First-principles data

Formula; Symmetry; System; Method; Density of states within about 0.2 eV of the Fermi level [states/eV per atom]
Ta2BSe2; R-3m; -; r²SCAN+D3(BJ); 0.301
Pd4AuSn; C2/m; (110) surface, 3.6 Å film; GGA-PBEsol; 0.947
Hf2NbVN4; Cm; -; GGA-PBEsol; 0.269
Pd4CuIn; C2/m; (110) surface, 10.4 Å film; r²SCAN+rVV10; 0.444